DFT results

formula & space group & case & theory & remark & result \\
\hline
ordered Sr0.25Ca0.75Mg & No. 123 & neutral Sr_Mg, 32-atom cell & PBEsol & - & density of states within about 0.4 eV of the Fermi energy 0.871 states/eV per atom \\
ordered Sn0.5Si3Ge2.5C & No. 1 & - & r2SCAN+SOC & - & density of states within about 0.4 eV of the Fermi energy 0.084 states/eV per atom \\
Sr3Cu2Sn7 & P2/m & - & optB88-vdW & - & density of states within about 0.4 eV of the Fermi energy 0.416 states/eV per atom \\
CaYPt4Sn2 intermetallic & No. 187 & Ag_Pt (next to 3 Ca, 4 Pt, 3 Sn and 1 Y), 1 in 16 & HSE06 & - & density of states within about 0.4 eV of the Fermi energy 0.387 states/eV per atom \\
Mn3Ga2Al intermetallic & No. 65 & - & HSE06 & - & density of states within about 0.4 eV of the Fermi energy 0.373 states/eV per atom; spin polarization near the Fermi level -39.07 %; maximum local spin moment 3.752 Bohr magnetons \\
PdCu3 & P63/mmc & - & r2SCAN+rVV10 & - & density of states within about 0.4 eV of the Fermi energy 0.322 states/eV per atom \\
A15 Nb3Pt & No. 223 & Ru_Pt, 25% Ru & HSE12s & - & density of states within about 0.4 eV of the Fermi energy 0.759 states/eV per atom \\
Fe3Ir13 intermetallic & No. 38 & - & r2SCAN+rVV10 & - & density of states within about 0.4 eV of the Fermi energy 0.872 states/eV per atom; spin polarization near the Fermi level 2.39 %; maximum local spin moment 3.250 Bohr magnetons \\
Ti2InN MAX phase & - & - & rev-vdW-DF2 & - & density of states within about 0.4 eV of the Fermi energy 0.536 states/eV per atom \\
Ir7In intermetallic & No. 225 & neutral V_Ir (next to 12 Ir), 32-atom cell & r²SCAN & - & density of states within about 0.4 eV of the Fermi energy 0.739 states/eV per atom \\
LaIrGe (lanthanum iridium germanide) & No. 194 & - & OFR2 & - & density of states within about 0.4 eV of the Fermi energy 0.804 states/eV per atom \\
Hf2S & P63/mmc & - & HSE06 & - & density of states within about 0.4 eV of the Fermi energy 0.313 states/eV per atom \\
Ca2Ni3AgSb4 & P-4m2 & Pt substituting for Ag, 1 in 4 & HISS & - & density of states within about 0.4 eV of the Fermi energy 0.338 states/eV per atom \\
Sc6Ge2PTe3 & No. 12 & neutral V_Te (site 1 of 2), 36-atom cell & HSE06 & - & density of states within about 0.4 eV of the Fermi energy 0.271 states/eV per atom \\
Mn2TiCrTe6 (manganese titanium chromium telluride) & No. 146 & Sn_Mn (next to 6 Te and 1 Ti), 1 in 8 & HSE06 & - & density of states within about 0.4 eV of the Fermi energy 0.320 states/eV per atom; spin polarization near the Fermi level 4.63 %; total spin magnetic moment of the cell 6.781 Bohr magnetons; maximum local spin moment 4.533 Bohr magnetons \\
Mg4LaCu intermetallic & No. 189 & Sn_Mg (next to 2 Cu, 2 La and 8 Mg), 1 in 24 & HSE06 & - & density of states within about 0.4 eV of the Fermi energy 0.444 states/eV per atom \\
AgBiSb2Te4 & I4/mmm & - & r2SCAN+D3(BJ)-ATM & - & density of states within about 0.4 eV of the Fermi energy 0.457 states/eV per atom \\
TiVO3 (titanium vanadium oxide) & No. 155 & - & HSE06 & not the ground state & density of states within about 0.4 eV of the Fermi energy 0.015 states/eV per atom; maximum local spin moment 1.895 Bohr magnetons \\
TiCuAl4 intermetallic & No. 139 & - & v2-sregTM & - & density of states within about 0.4 eV of the Fermi energy 0.791 states/eV per atom \\
Y5Ge6 (yttrium germanide) & No. 65 & Ga_Ge (9-fold site), 16.7% Ga & HISS & - & density of states within about 0.4 eV of the Fermi energy 0.385 states/eV per atom \\
MnFe4Ge3 (manganese iron germanide) & No. 229 & - & HSE06 & - & density of states within about 0.4 eV of the Fermi energy 0.433 states/eV per atom; spin polarization near the Fermi level -40.39 %; maximum local spin moment 3.577 Bohr magnetons \\
Ti2NbSn intermetallic & No. 131 & As_Sn, 1 in 8 & r²SCAN & - & density of states within about 0.4 eV of the Fermi energy 1.257 states/eV per atom \\
Y5TiN6 (yttrium titanium nitride) & No. 12 & P_N (site 1 of 2), 1 in 18 & r2SCAN+D3(BJ) & - & density of states within about 0.4 eV of the Fermi energy 0.172 states/eV per atom \\
AuAl intermetallic & No. 140 & Zn_Al, 1 in 16 & PBEsol & - & density of states within about 0.4 eV of the Fermi energy 0.282 states/eV per atom \\
La4CuO7 & C2/m & Hf substituting for La (8-fold site), 1 in 12 & vdW-DF-C09 & - & density of states within about 0.4 eV of the Fermi energy 0.096 states/eV per atom \\
MnFe5 intermetallic & No. 191 & - & r²SCAN & - & density of states within about 0.4 eV of the Fermi energy 1.391 states/eV per atom \\
Y2IrPd3Ga4 intermetallic & No. 115 & - & LDA & - & density of states within about 0.4 eV of the Fermi energy 0.548 states/eV per atom \\
MgTi2Rh3 & P4/mmm & neutral Ti vacancy, 24-atom cell & HSE03 & - & density of states within about 0.4 eV of the Fermi energy 0.318 states/eV per atom \\
A15 Mo3Pt & Pm-3n & Au substituting for Pt, 1 in 8 & HSE06 & - & density of states within about 0.4 eV of the Fermi energy 0.770 states/eV per atom \\
ZrTaNb2 intermetallic & No. 123 & W_Nb, 12.5% W & mBEEF & - & density of states within about 0.4 eV of the Fermi energy 1.437 states/eV per atom \\
Ca2Ir5B4 (calcium iridium boride) & No. 69 & neutral V_Ir (site 3 of 3), 44-atom cell & PBEsol & - & density of states within about 0.4 eV of the Fermi energy 0.328 states/eV per atom \\
Nb2GaN (niobium gallium nitride) & No. 194 & neutral Ar_i, 32-atom cell & HSE06 & - & density of states within about 0.4 eV of the Fermi energy 0.370 states/eV per atom \\